Calculated properties

Formula & Symmetry & Case & Theory & Result \\
\hline
ZnP2 & P41212 & - & a search for surface states (r2SCAN) & theoretical E$_{g}$(surface) 1.63 eV \\
monoclinic Cd$_{5}$Al$_{4}$S$_{11}$ & #5 & - & r2SCAN+rVV10 & theoretical band gap 2.60 eV \\
orthorhombic Mg$_{4}$Mo$_{6}$O$_{15}$ & #42 & - & r2SCAN, an upper bound & stabilisation energy of the polar phase relative to the non-polar reference 131.7 meV atom⁻¹; barrier height ΔE for switching the polarization from +P to −P 131.7 meV atom⁻¹ \\
triclinic CrTi$_{23}$O$_{48}$ & #1 & - & r2SCAN+U & volume 11.9 Å^3/atom \\
rhombohedral SnNb$_{6}$S$_{14}$ & #146 & - & r2SCAN+rVV10 & E$_{f}$ -1.06 eV/atom \\
monoclinic La$_{2}$NiHfO$_{6}$ & #14 & - & r2SCAN+U & theoretical density 7.76 g/cm³; energy above the convex hull of competing phases 9 meV atom⁻¹ \\
Na3PtAg2Sn3 & Pnma & (111) surface & r2SCAN & vacuum work function 3.41 eV \\
orthorhombic Ga$_{6}$SbIO$_{14}$F$_{2}$ & #44 & (100) surface plane & band alignment in G0W0 (on r2SCAN's bands) & E$_{vac}$ − E$_{VBM}$ at the G0W0 level 9.51 eV; G0W0 electron affinity of the most stable surface 6.88 eV \\